Calculated properties

Within PBEsol, a substitutional I impurity at the Se site in Th3P4-type La3Se4 (1 in 16) is found to have a DOS within ~0.4 eV of EF of 0.695 states/eV per atom.
Within HSE06, Ti2W(010) in P21/m (11.2 Å film) (remark: doubtful: it includes the strain energy of another functional's geometry) is found to have a surface energy σ of 2.28 J m-2.
Within r2SCAN+D3(BJ), a nanosheet of ordered InTe0.5S0.5 in R3m (1 layer) is found to have a cleaving energy of 0.27 J m-2.
Mg3Tl4Al2 in C2/m was studied in BEEF-vdW (remark: doubtful: it includes the strain energy of another functional's geometry), where its formation energy from the elements equals 0.20 eV per atom.
Pt7Ni4(100) in P-1 (13.6 Å film) was studied in PBEsol, where its computed band gap Eg equals 0.00 eV.
A neutral F interstitial in ordered GaAs0.6Sb0.4 in Cm (30-atom cell) was studied in r2SCAN, where its maximum atomic displacement in the host lattice equals 0.282 angstrom.
Within r2SCAN+D3(BJ)-ATM, the (010) surface of Ca3Mg2In3 in Immm (4.9 Å film) is found to have a computed band gap Eg of 0.00 eV.
A substitutional Pb impurity at the Tl site in TlHCl2 in P21/m (1 in 8) was studied in HSE06 (remark: doubtful: it includes the strain energy of another functional's geometry), where its substitution energy equals 1.86 eV.
K2Ir2TeSe3 in Cm was studied in r2SCAN, where its ρ_calc equals 7.075 g/cm^3, its ⟨dNN⟩ equals 2.720 angstrom, its unit cell dimension a equals 14.60 angstrom, its b lattice parameter equals 3.944 angstrom, its c-axis length equals 6.819 angstrom and its conventional unit cell angle β equals 98.60 degrees.
A neutral Al vacancy (site 3 of 3) in Y2TiPt3Al4 in P-4m2 (30-atom cell, from the pure elements) was studied in HSE06 (remark: doubtful: it includes the strain energy of another functional's geometry), where its formation enthalpy equals 1.01 eV.
Within r2SCAN, the (11-20) surface of SrHSBr in P63mc (9.3 Å film) is found to have a computed lowest direct band-gap energy E_dir of 4.296 eV.
Within PBEsol, the (100) surface of YPt2GaGe in P4/nmm (6.2 Å film) is found to have a vacuum work function of 4.14 eV.
Within r2SCAN, a substitutional As impurity at the Te site (next to 4 Hg) in CdHgSeTe in P-4m2 (1 in 8) is found to have a substitution energy of 1.04 eV.
The (010) surface of EuI2 in P21/c (8.1 Å film) was studied in r2SCAN, where its valence band maximum below the vacuum level equals 2.91 eV.
TmMn2Ge2 in I4/mmm was studied in MS-PBEl, where its atomic volume equals 16.6 Å3/atom.
Ca5ZnPb3(11-20) in P63/mcm (9.4 Å film) was studied in vdW-DF3-opt1, where its vacuum work function equals 3.55 eV.